Computed values

Crystal	System	Functional	Remark	Transition level above valence band of monoclinic ZrO2 (+2/+1) [eV]
O vacancy near the interface of monoclinic ZrO₂(001) on amorphous SiO₂	z = 0.6 Å into a-SiO₂ (z = 0 at interface 2), bonding neighbors: 1 Si, 1 Zr	r²SCAN	one site in one model; a metastable level in HSE06; not converged with the cell's size; the same calculation in HSE06 missed its lab check	3.45